Calculated properties

Within r2SCAN+rVV10//rev-vdW-DF2, the reaction cyclo[CCHCHCH(O)CHCH]* → cyclo[CCCHCH(O)CHCH]* + H* on Mo(110) (remark: the same calculation in rev-vdW-DF2 missed its lab check) is found to have a forward barrier E_a,fwd, referenced to the adsorbed reactant of 0.39 eV.
pseudomorphic Ir on Au(111) was studied in r2SCAN+rVV10 (remark: this method missed its lab check on wetting), where its energy cost per film atom of growing monolayer 1 from strain-free bulk metal (negative when wetting is favoured) equals 1.56 eV, its film growth energy per atom for monolayer 2, referenced to the relaxed bulk metal equals 0.13 eV, its film growth energy per atom for monolayer 3, referenced to the relaxed bulk metal equals 0.19 eV, its formation energy of the first monolayer per unit area, from the bulk metal and the bare substrate equals 3.43 J/m^2, its first-layer binding energy per atom with respect to isolated gas-phase atoms (positive if bound) equals 6.02 eV and its energy per film atom to move the first monolayer from on top of the substrate to just below its top layer equals -0.45 eV.
a single O2 molecule in an interstitial position in amorphous Ga2O3 (at the edge of a void, where it stays an S = 1 O2 molecule at net charge 0, neither O attached to a metal atom) was studied in HISS (remark: a learned potential made the glass; not checked against measurements, and a related check on crystals missed; one site in one model), where its transition level (0/-2) below E_c equals 1.36 eV, its acceptor level (0/-1) below E_c equals 1.36 eV and its double acceptor level (-1/-2) below E_c equals 1.37 eV.
Within ωB97M-V//PBE0-D3(BJ), gaseous Sn(OAc)2 is found to have a spin multiplicity 2S+1 of the electronic ground state of 1.
(1,3-cyclohexadiene)(p-cymene)ruthenium adsorbed on a full inhibitor layer of acetic acid (bound by AcOH + NH2* → C2H3O2* + NH3; 4.3 per nm²), less one molecule per cell, on NH2/NH-terminated amorphous Si3N4 (4.3 NH2/nm², 4.3 NH/nm²) (A = 1.16 nm² per cell) was studied in transition-state theory on rev-vdW-DF2//r2SCAN+rVV10 (remark: not checked against measurements; one patch of a glass that a learned potential made; the slab has a lower form; with estimated vibrations), where its Arrhenius E_des for intact molecular desorption at 250 °C equals 0.76 eV, its log10 of the rate coefficient for molecular desorption in s⁻¹ at 150 °C equals 9.8, its log10 of the rate coefficient for molecular desorption in s⁻¹ at 250 °C equals 11.6 and its log10 of the rate coefficient for molecular desorption in s⁻¹ at 350 °C equals 12.7.
a substitutional fluorine impurity (F_O) in an amorphous oxide of Ga and Zn in the atomic ratio 1:2 (O site with d(O–Ga) = 1.92 Å and d(O–Zn) = 1.96, 1.99, 2.09 Å in the defect-free cell) was studied in HSE06 hybrid DFT (remark: a learned potential made the glass; not checked against measurements; one site in one model; the ion has left its site, so it's more like an interstitial near a neutral vacancy; includes a lasting rearrangement of the glass), where its transition level (+1/-1) below E_c equals -0.10 eV.
Within PBEsol + Landauer transport, the CsCl-type NiAl(110) / 15.5 O atoms per nm² / CsCl-type NiAl(110) junction (listed from the bottom up, close-packed rows parallel) (remark: the same calculation in r2SCAN missed its lab check on sharp joins of pure metals; an idealized interface; a lower structure may exist) is found to have an area-specific resistance of 7.68 fΩ m², a mean electron reflectivity of 88.8 % and a Landauer conductance per unit cross-sectional area of 0.1157 ×10¹⁵ S/m².
The mean line of the regular O atoms inside the amorphous SiO2 on the channel's upper face in a stack of HfO2/SiO2 on Si(001) (model 2) was studied in PBEsol on HSE06 geometries (remark: one small model of the interface), where its spread (standard deviation) of initial-state 1s core-level shifts among oxygen atoms equals 0.13 eV.
Within RPBE ΔSCF on r2SCAN+rVV10 geometries, a C atom (in CF2; bonded to 2 F, and to 2 Si of the surface) of reacted CF3 (split into CF2 (on Si) and F (on Si)) on bare NiSi(010), in the setting Pnma, whose b is the shortest axis (coverage 0.89 per nm²) (remark: its lab check passed, but had no case like this; the thin slab distorts; the surface is metastable, as it has a lower form; other products may be lower) is found to have a C 1s binding energy (referenced to the Fermi level, calibrated to one measured line) of 286.84 eV.
An In atom (bonded to 4 O; to 5 O without the defect; 2.50 Å from the defect) at an O vacancy (charge +2; the missing O was bonded to 2 In and 1 Ga; nearest metals In at 2.1 Å, In at 2.5 Å, Ga at 2.6 Å, Ga at 3.2 Å and Zn at 3.6 Å) in low-density amorphous structure of InGaZnO4 at 5.53 grams per cubic centimetre was studied in r2SCAN meta-GGA (remark: not checked against measurements; a learned potential made the glass; includes a lasting rearrangement of the glass; without the cell's charged background, about 0.2 eV higher per unit of positive charge; with the core hole its sign may differ), where its initial-state indium 1s core-electron binding energy minus its mean value in the film without defects equals 0.69 eV and its ΔE_B(In 1s, initial state) with respect to the same site in the defect-free cell equals 0.54 eV.
Within LC-ωPBE-D3(BJ)/SMD//B3LYP-D4, the aqueous cleavage of the Hf-N bond of Hf(OH)3-NHHf(OH)3 (a cluster model of the oxidised surface of a nitride of Hf) by H2O2 (keeping its O-O bond) (3 further explicit waters, etchant at 1 mol/L, a path on which the metal first binds the new group) (remark: this method missed its lab check; no saddle was found, so a constrained structure stands in for it; includes the metal's uptake of water; the metal may hold too few waters; forms with a further bridge, which can be much lower, were left out) is found to have a Gibbs free energy of TS3 (Hf-N bond cleavage) relative to the separated reactants at 25 °C of -106.8 kJ/mol.
Within rev-vdW-DF2//r2SCAN+rVV10, the reaction [C5H6O2]H* + Hf(OtBu)4 → [C5H6O2]Hf(OtBu)3* + tBuOH (Hf(OtBu)4 = tetrakis(tert-butoxo)hafnium) at a full inhibitor layer of acetylacetone (enol) (bound by Hacac → C5H7O2* + ½ H2; 2.5 per nm²), less one molecule per cell, on bare Ru(0001) (1.57 nm² cell) (remark: not checked against measurements) is found to have an adsorbed-product state energy with respect to the isolated reactants of -0.41 eV.